When one N atom replacing one O atom in amorphous In-Ga-Zn oxide (In:Ga:Zn atomic ratio 1:3:2) (first shell of the O site before the defect is introduced: Ga at 1.82 Å, Zn at 1.99, 2.00 and 2.02 Å) is calculated with r2SCAN meta-GGA (remark: a learned potential made the glass; not checked against measurements, and a related check on crystals missed; the RPA puts such levels lower in energy; one site in one model), the transition level below conduction band (+1/-1) is 1.00 eV.
When the splitting of surface-bound SiHBr into surface-bound SiH and one bromine adatom on the silicon/titanium-terminated (131) face of C54 TiSi<sub>2</sub> (a-axis shortest, c-axis longest) is calculated with harmonic transition-state theory on RPBE//rev-vdW-DF2, the log10 of the forward rate constant in s⁻¹ (200 °C) is 12.3, the log10 of the forward rate constant in s⁻¹ (300 °C) is 12.4, the log10 of the forward rate constant in s⁻¹ (400 °C) is 12.4 and the log10 of the backward rate constant in s⁻¹ (300 °C, per site at unit coverages) is 6.4.
When the gas-phase reaction CoCp2 + NH3 → CoCp(NH2) + CpH is calculated with PBE0-D3(BJ) (remark: not checked against measurements; a ground state's spin is unsure), the reaction enthalpy at 298 K is 118.0 kJ/mol and the reaction entropy at 298 K and 1 bar is 56 J/(mol K).
We ran LAK on r2SCAN geometries on a Ga atom (neighbours O at 1.82, 1.88 and 1.88 Å; nearest metal Zn at 2.84 Å; 1.64 Å from the defect) with the most spin in its sphere at an O vacancy (charge +1; the missing O was bonded to 1 Ga and 3 Zn; nearest metals Ga at 1.6 Å, Zn at 2.0 Å, Zn at 2.7 Å, Zn at 2.8 Å and Ga at 3.6 Å) in amorphous InGaZnO<sub>4</sub> (a-InGaZnO<sub>4</sub>) (remark: a learned potential made the glass; this form is never the stable one in HSE06) and found that its net s spin on the atom (in its PAW sphere) is 0.107 electrons, its net p spin on the atom (in its PAW sphere) is 0.125 electrons and its net d spin on the atom (in its PAW sphere) is 0.001 electrons.
When ScRhGe (Pnma) (r2SCAN-optimized geometry with lattice parameters b < a < c) is calculated with r2SCAN meta-GGA, the product ρλ of resistivity and mean free path (constant mean free path, along a) is 35.4 ×10⁻¹⁶ Ω m², the product ρλ of resistivity and mean free path (constant mean free path, along b) is 20.5 ×10⁻¹⁶ Ω m², the product ρλ of resistivity and mean free path (constant mean free path, along c) is 29.0 ×10⁻¹⁶ Ω m² and the product ρλ of resistivity and mean free path (constant mean free path, from the conductivity's mean over directions) is 26.9 ×10⁻¹⁶ Ω m².
We ran binary-encounter-Bethe (BEB) theory on Hartree-Fock orbitals with an ωB97M-V threshold on gaseous WOCl4(NHMe2) (name: tetrachloro(dimethylamine)oxotungsten) (remark: not checked against measurements; Hartree-Fock's electronic state may differ from DFT's) and found that its electron-impact ionization rate coefficient (Maxwellian electrons, kT = 2 eV) is 2.7e-16 m³/s, its electron-impact ionization rate coefficient (Maxwellian electrons, kT = 3 eV) is 3e-15 m³/s, its electron-impact ionization rate coefficient (Maxwellian electrons, kT = 5 eV) is 2.4e-14 m³/s and its electron-impact ionization rate coefficient (Maxwellian electrons, kT = 10 eV) is 1.5e-13 m³/s.
When TiO<sub>2</sub>:Hf (rutile, 1 Hf_Ti in 8 f.u.) (fully strained epitaxial (101) film on SnO<sub>2</sub>, P1 phase, ideal rutile axes) is calculated with DFT-LDA (remark: not checked against measurements; for one orientation of the dopants; the cell is polar, so this may be a frozen ferroelectric's response; undoped rutile TiO2 comes out much too soft; includes local shifts around the defects), the ionic polarization from formal charges is 6.0 μC/cm².
When a Si vacancy near the interface of pseudomorphic Si<sub>0.5</sub>Ge<sub>0.5</sub> on Si(001) (Si side of interface 1, 0.7 Å in, 1×Ge + 3×Si bonding) is calculated with HSE06 hybrid DFT (remark: one site in one model; one charge is only metastable; a nearby site is lower; a lower state of another sort isn't counted; this method missed its lab check), the vertical level above valence band of Si0.5Ge0.5 (charge +1 to 0) is -0.19 eV, the relaxation energy after the vertical transition (charge +1 to 0) is 0.11 eV and the mass-weighted displacement ΔQ between the charge states (+1/0) is 4.9 amu^½ Å.
When the reaction O-H* + HfCp(NMe2)3 → O-Hf(NMe2)3* + CpH (HfCp(NMe2)3 = (cyclopentadienyl)tris(dimethylamido)hafnium) on a-SiO<sub>2</sub> with an OH site density of 4.1 sites/nm² (1.45 nm² supercell, gas pressure 10 Pa) is calculated with transition-state theory on ωB97M-V//r2SCAN+rVV10 (remark: r2SCAN+rVV10 missed its lab check on sticking probabilities; a lower path may exist; one patch of a glass that a learned potential made; the slab has a lower form; with estimated vibrations), the log10 of the rate constant of the reaction from the adsorbed state in s⁻¹ (250 °C) is -2.1.
We ran HISS on the Ga<sub>Si</sub>–V<sub>Si</sub> center in zincblende SiGe (ordered alloy, total magnetic moment 0 μB for q = +1 and 1 μB for q = 0) (remark: the same atoms are lower as another defect; such barriers missed their lab check, and real ones can be far lower) and found that its Marcus capture barrier (electron capture at charge +1) is 1.94 eV, its classical capture barrier from the configuration-coordinate curves (hole capture at charge 0) is 0.10 eV and its Marcus capture barrier (hole capture at charge 0) is 0.05 eV.
We ran harmonic transition-state theory on optB88-vdW//rev-vdW-DF2 on the reaction N(CH3)2* → CH3NCH2* + H* on Al/Ni-terminated NiAl(110) (remark: the same calculation in rev-vdW-DF2 missed its lab check on barriers) and found that its log10 of the forward rate constant in s⁻¹ (200 °C) is 4.0, its log10 of the forward rate constant in s⁻¹ (300 °C) is 5.5, its log10 of the forward rate constant in s⁻¹ (400 °C) is 6.6 and its log10 of the backward rate constant in s⁻¹ (300 °C, per site at unit coverages) is 7.2.
When the gas-phase reaction CH3C(CH3)C(CH3)CH3 → CH3C(CH2)C(CH3)CH3 + H is calculated with ωB97M(2)//PBE0-D3(BJ) (remark: not checked against measurements), the reaction enthalpy at 298 K is 360.3 kJ/mol.
When hafnium mononitride (HfN) (Fm-3m) (pure shear stress on the (001) plane in the [110] direction) is calculated with RPBE, the true shear stress (at 1.4% shear strain) is 1.63 GPa, the true shear stress (at 3.5% shear strain) is 4.13 GPa, the true shear stress (at 7% shear strain) is 8.33 GPa, the true shear stress (at 10.5% shear strain) is 12.7 GPa, the true shear stress (at 14% shear strain) is 17.0 GPa and the true shear stress (at 17.5% shear strain) is 21.0 GPa.
We ran r2SCAN ΔSCF on the Ta<sub>Sn</sub>–Zn<sub>Sn</sub> center in rutile stannic oxide (P4<sub>2</sub>/mnm) (charge -1, atom: Zn with 6 O at 2.04 to 2.30 Å, part of the defect) (remark: such values missed their lab check, which had only other elements) and found that its core-level Zn 2p binding-energy shift (relative to Zn on Sn's site at charge -2) is 0.89 eV, its initial-state part of the Zn 2p shift (relative to Zn on Sn's site at charge -2) is 0.91 eV and its final-state (screening) part of the Zn 2p shift (relative to Zn on Sn's site at charge -2) is -0.02 eV.
When the Cl<sub>O</sub>–O<sub>i</sub> center in alpha-aluminium oxide (R-3c) (charge +1, atom: Cl with 4 Al at 2.17 to 2.30 Å and 8 O at 2.65 to 2.80 Å, part of the defect) is calculated with PBEsol ΔSCF on r2SCAN geometries (remark: such values missed their lab check, which had only other elements), the core-level Cl 2p binding-energy shift (relative to Cl on O's site at charge +1) is 0.02 eV.
We ran r2SCAN meta-GGA on a Zn atom (bonded to 4 O and 1 H; to 5 O without the defect; 1.66 Å from the defect) at an O vacancy holding one H (charge -1; as H on metal; the missing O was bonded to 2 Ga and 1 Zn; nearest metals Ga at 1.6 Å, Ga at 1.7 Å, Zn at 2.1 Å, Zn at 2.6 Å and Zn at 3.5 Å) in amorphous gallium zinc oxide with an atomic Ga:Zn ratio of 1:2 (remark: not checked against measurements; a learned potential made the glass; metals trap two of the electrons, and in HSE06 such forms are almost never as stable as charge +1; without the cell's charged background, about 0.2 eV higher per unit of positive charge; with the core hole its sign may differ) and found that its initial-state Zn 1s binding-energy shift (relative to its element's mean in the defect-free film) is 0.29 eV and its initial-state Zn 1s binding-energy shift (relative to the same atom without the defect) is 0.29 eV.
We ran DFT (PBEsol) on Rh self-diffusion along the coincidence interface of Rh(111) with N-terminated WC-type TaN(0001) (matched at 16:13 surface cells, rotated by 13.9°, TaN strained by 1.5% and 1.5%) (remark: the same calculation in r2SCAN missed its lab check; an idealized interface; may depend on the cell's width) and found that its activation energy in the easiest direction minus the bulk's is -1.75 eV.
We ran CCSD(T)//ωB97X-D3(BJ) on Cl atom loss from gaseous SiCl<sub>2</sub>Br to form SiClBr (remark: not checked against measurements) and found that its bond dissociation energy at 0 K is 2.79 eV.
When TiO<sub>2</sub> (anatase) (monodomain C2/c phase under -3% (112) epitaxial strain, ideal anatase axes chosen so that a ≤ b, 0 K, lattice vectors fixed) is calculated with DFT-LDA (remark: the same calculation in r2SCAN+rVV10 missed its lab check), the mean static permittivity is 41.0, the static permittivity normal to the film is 54.2, the static permittivity along a is 48.3, the static permittivity along b is 48.3 and the static permittivity along c is 26.5.
When the reaction Si-H* + MoCl5 → Si-Cl* + MoHCl4 on Si(100)-(2×1), with one H on each dimer atom (1.18 nm² cell) is calculated with r2SCAN+rVV10, the length of the new Si-Cl bond in the product is 2.08 Å.
We ran PBEsol + defect scattering theory on off-center O on the Si site in hafnium disilicide (HfSi<sub>2</sub>) (Cmcm) (4c Si position, closest atom Si at 2.58 Å) (remark: not checked against measurements) and found that its residual resistivity in the dilute limit (averaged over directions) is 54.2 μΩ cm per at.%.
When the reaction Hf(NMe2)4 → Hf(NMe2)3* + NMe2* (Hf(NMe2)4 = tetrakis(dimethylamido)hafnium) at a full inhibitor layer of 1,3-dimethylimidazol-2-ylidene (bound by IMe → C5H7N2* + ½ H2; 3.8 per nm²), less one molecule per cell, on bare Ru(0001) (1.57 nm² cell, gas at 10 Pa) is calculated with transition-state theory on optB88-vdW//r2SCAN+rVV10 (remark: not checked against measurements; from a constrained structure, not a true saddle; the final products' energy is unknown; with estimated vibrations), the log10 of the net rate per site in s⁻¹, ignoring competing reactions (150 °C) is -55.6, the log10 of the net rate per site in s⁻¹, ignoring competing reactions (250 °C) is -46.3 and the log10 of the net rate per site in s⁻¹, ignoring competing reactions (350 °C) is -39.9.
We ran HSE06 hybrid DFT on N on O's site in amorphous In-Ga oxide (In:Ga = 2:1) (mean over 5 sites with 2 In + 1 Ga around the replaced O) (remark: a learned potential made the glass; not checked against measurements, and a related check on crystals missed; a single hole may be bound too weakly) and found that its transition level below conduction band (+1/0) is 0.74 eV, its transition level below conduction band (0/-1) is 0.33 eV, its transition level above valence band (+1/0) is 1.78 eV and its transition level above valence band (0/-1) is 2.19 eV.
When SiHCl<sub>3</sub> adsorbed on the Co/Si termination of CoSi<sub>2</sub>(110) is calculated with RPBE//rev-vdW-DF2 (remark: the same calculation in rev-vdW-DF2 missed its lab check; some starts fell apart, so it may be short-lived), the adsorption energy (negative if bound) is 0.24 eV and the formation energy (against HCl(g), SiH4(g) and H2(g)) is -1.90 eV.